r2SCAN+rVV10 gives the band of the O-H stretch of OH bonded to Hf (the 3rd highest in wavenumber of 3 such; one mode per cell) at the reacting site before the step Hf-O-H* + SiMe3(NMe2) → Hf-O-SiMe3* + HNMe2 (earlier: HfCl4 binds at O-H and loses Cl as HCl, then H2O replaces the grafted group's Cl with OH, releasing HCl (three times)) on α-cristobalite SiO2(101) with 4.9 single silanols per nm² (1.6 nm² cell) (remark: such values missed their lab check in r2SCAN+rVV10) a vibrational frequency in the harmonic approximation of 3807 cm-1, an anharmonic frequency (Morse estimate) of 3623 cm-1 and a harmonic band position after H → D exchange of 2771 cm-1.